gaseous Hf(iPr)(NMe2)3⁺, doublet, cation of: tris(dimethylamido)(isopropyl)hafnium by ωB97X-D3(BJ) → distance between the central Hf atom and a coordinating C atom 2.500 angstrom, distance between the central Hf atom and a coordinating N atom 1.995 angstrom, smallest C–Hf–N bond angle 104 °, largest angle subtended at Hf by C and N 109 °, θ$_{min}$(N–Hf–N) 112 °, largest nitrogen–hafnium–nitrogen bond angle 113 °
transition state of the gas-phase reaction Hf(CH3)2Cp2 + SiCl(OSiH3)3 → Hf(CH3)2CpCl + Si(OSiH3)3(cyclo[CHCHCHCHCH]), singlet path, step 2 of 2; second reactant: a molecular model of a chloride; surface modeled: silica by ωB97X-D3(BJ) → Hf–C separation for the bond that undergoes scission in the reaction 2.54 angstrom, Mayer bond order of the Hf–C bond broken in the reaction 1.07, Si–Cl separation for the bond that undergoes scission in the reaction 3.49 angstrom, Mayer bond order of the Si–Cl bond broken in the reaction 0.07, r(Hf–Cl) for the bond made in the reaction 3.21 angstrom, Mayer bond order of the Hf–Cl bond formed in the reaction 0.33